DFT results

With r2SCAN-D4 on a saddle from the learned potential OrbMol-v2, we obtain for the gas-phase oxidative-addition pathway from IrH(PF3)3 + H2 to IrH3(PF3)3 (remark: not checked against measurements; DFT didn't confirm this saddle) an Eel(TS) − Eel(separated reactants) for singlet step 1 of 2 of -7.3 kJ mol⁻¹ and an Eel(TS) − Eel(separated reactants) for singlet step 2 of 2 of -66.5 kJ mol⁻¹.